First-principles data

EAM (force field) predicts that AgCuAl$_{6}$ (space group P4/mmm, tetragonal) has a Voigt–Reuss–Hill shear modulus of 35.07 GPa, a Hill-averaged Young's modulus of 94.54 GPa, an elastic stiffness coefficient c$_{11}$ of 152.0 GPa, an elastic stiffness coefficient c$_{12}$ of 69.92 GPa, an elastic stiffness coefficient c$_{13}$ of 86.94 GPa and an elastic stiffness coefficient c$_{33}$ of 140.8 GPa.
PET-MAD-S 1.6+D3(BJ) (machine-learned potential) gives Al$_{5}$N$_{2}$P$_{3}$ (space group R3m, rhombohedral) a volume of 15.8 Å³/atom.
PET-OMAD-S (machine-learned potential) gives CSi$_{2}$Ge$_{3}$ (space group Imm2, orthorhombic) a volume of 17.7 Å³/atom.
PET-OMat-S (machine-learned potential) gives Cu2InSnSb2 (space group R3m) (on the lattice of Au2InSnSb2) a lowest ω$_{opt}$(Γ) (< 0 if imaginary) of 37.54 cm^-1.
optB88-vdW gives Mg$_{3}$AgAl$_{3}$Ge$_{2}$ (space group P$\bar{6}$2m, hexagonal) an average DOS within approximately ±0.2 eV of the Fermi level of 0.302 states/eV per atom.
PBEsol+U gives SrMoF6 (space group P312) a total magnetic moment per atom of 0.25 μB per atom.
DFT-PBEsol gives BaCu$_{2}$Si (space group Pmmn, orthorhombic) (remark: without LO-TO splitting) a highest optical phonon frequency at Γ of 322 cm^-1.
r²SCAN+D3(BJ)-ATM predicts that Ca$_{4}$Po$_{3}$Te (space group Pm$\bar{3}$m, cubic) (under biaxial strain of +3.6% in the (001) plane) has a lowest ω$_{opt}$(Γ) (< 0 if imaginary) of 41.92 cm^-1, an average electronic part of the relative permittivity of 6.439 and an orientationally averaged refractive index in the long-wavelength limit of 2.538.
DFT (LDA) predicts that InGa$_{3}$BAs$_{5}$ (space group Cm, monoclinic) has a calculated electronic band gap of 0.26 eV.
MACE-MPA-0 (machine-learned potential) gives AgIn$_{5}$ (space group P4/mmm, tetragonal) a bulk modulus of 37 GPa.
MACE-MPA-0 (machine-learned potential) predicts that Cu$_{2}$ZnHfSe$_{4}$ (space group I$\bar{4}$2m, tetragonal) has an elastic stiffness coefficient c$_{44}$ of 16.16 GPa, a ν$_{H}$ of 0.385, a longitudinal sound velocity v$_{l}$ (polycrystalline) of 3.617 km/s, a speed of sound (shear waves, polycrystal) of 1.565 km/s and an elastic Debye temperature θ$_{D}$ of 183.3 K.
DFT-r2SCAN predicts that CoB (space group I4$_{1}$/amd, tetragonal) has a ρ$_{ab}$ (phonon-limited, 300 K) of 41.04 μΩ cm, a c-axis ρ$_{e}$-ph at 300 K of 68.12 μΩ cm, a total EPC strength λ of 0.336 and an electronic mean free path ℓ at 300 K of 2.962 nm. Experiment gives CoB (Pnma) a resistivity of 76 μΩ cm (298 K).
DFT-PBEsol predicts that CaZrO$_{3}$ (space group R3c, rhombohedral) has a directional harmonic mean hole mass ⟨1/m$_{h}$*⟩⁻¹ of 2.055 m_e, a Voigt–Reuss–Hill shear modulus of 75.39 GPa, a Hill-averaged Young's modulus of 194.4 GPa, an elastic stiffness coefficient c$_{11}$ of 286.4 GPa and an elastic stiffness coefficient c$_{12}$ of 127.6 GPa. As measured, CaZrO3 (Pnma) has a Young's modulus of 180 GPa (ceramic).
DFT-HSE06 predicts that Zr5Ta (space group P-62m) (remark: doubtful: differences from other cells or methods may come from unequal k-meshes, smearings or other settings) has an average DOS within approximately ±0.2 eV of the Fermi level of 0.957 states/eV per atom.
TM gives ZrNbTi$_{2}$N$_{4}$ (space group Pmm2, orthorhombic) (at the lattice parameters of ZrNbW$_{2}$N$_{4}$) a calculated electronic band gap of 0.00 eV.
rSCAN gives ZrAuCuAl (space group F$\bar{4}$3m, cubic) (at the lattice parameters of ZrNiCuAl) (remark: doubtful) an average band velocity magnitude at E$_{F}$ of 6.924 10⁵ m/s.
DFT-r2SCAN predicts that ordered SrZnGe$_{0.5}$Sn$_{0.5}$ (space group P$\bar{6}$m2, hexagonal) has a bulk modulus of 47 GPa.
DFT-r2SCAN gives B19 MoRh a volume of 14.5 Å³/atom.
rVV10 gives Cd$_{5}$HgS$_{4}$Se$_{2}$ (space group C2, monoclinic) a mean nearest-neighbour (NN) distance of mercury for a coordination number of 2 of 2.450 angstrom and a mean nearest-neighbour (NN) distance of cadmium for a coordination number of 2 of 2.589 angstrom.
DFT-PBEsol predicts that MgTl2Se4 (space group P-42m) (remark: doubtful: the gap is so narrow that the bands may be inverted) has a directional harmonic mean hole mass ⟨1/m$_{h}$*⟩⁻¹ of 0.114 m_e.
DFT-PBEsol gives ordered Hf$_{0.5}$Ti$_{0.5}$As$_{0.5}$P$_{0.5}$ (space group P$\bar{6}$m2, hexagonal) a heat of formation of -1.23 eV atom⁻¹.
DFT-r2SCAN gives MgY$_{2}$HfO$_{6}$ (space group R$\bar{3}$, rhombohedral) a calculated E$_{g}$ (direct) of 5.123 eV.
DFT-PBEsol gives Pb$_{5}$ZnS$_{5}$Te (space group Cm, monoclinic) an average electron effective mass of 0.43 m_e.
r²SCAN+SOC predicts that BaAuSiGe$_{2}$ (space group I4mm, tetragonal) has a volume of 21.8 Å³/atom.